First-principles data

We ran PBE on the (010) face of ordered Ta0.25Nb0.75O2 (Cmmm, No. 65) (3.5 Å film) and found that its mean nearest-neighbour (NN) spacing is 1.972 Å, its slab thickness d between the centres of the outermost atoms is 2.561 Å and its shortest nearest-neighbor distance is 1.945 Å.
We ran PBE+D3(BJ) on the neutral point defect Vac_V in MoVS3Se (P3m1, No. 156) (24-atom cell) and found that its avg. 1NN radial relaxation around the defect (+ outward, − inward) is 0.080 Å and its greatest distance moved by any host atom is 0.110 Å.